- monoclinic YScAl₄N₆ (#8): DFT (PBE) effective mass of electrons 0.42 m_e
- (001) face-centered cubic Al surface, thickness t = 4.0 Å: DFT (r2SCAN) average nearest-neighbour interatomic distance 2.824 Å, slab thickness between the outermost nuclei 2.029 Å, minimum nearest-neighbour distance 2.824 Å